Formula, Space group, System, Theory, Ionization potential [eV]
Au2SnS2, P21/c, (10-1) surface, r2SCAN, 5.25
GeSi4C5, I-4, (120)-oriented surface, r2SCAN, 5.51
LuOF (lutetium oxide fluoride), F-43m, (110)-oriented surface, r2SCAN, 5.76
MgFe2As2, P-4m2, (001)-oriented surface, r2SCAN, 3.64
CsRbSiO3, C2/m, (11-1) surface, r2SCAN, 3.83
InN (indium mononitride), -, (10-10)-oriented surface, r²SCAN+rVV10, 5.27
As2Te2O9, R-3c, (0001)-oriented surface, r2SCAN, 5.86
rucklidgeite (PbBi2Te4), -, (0001)-oriented surface, r²SCAN+rVV10, 5.66